Simulation summary

According to r2SCAN, Cu₂ZrS₃ in C2/m has a V/N of 18.8 A^3/atom.
According to PET-OMat-S (machine-learned potential), Rb₂YSbTe₄ in P2/m has a V/N of 38.3 A^3/atom.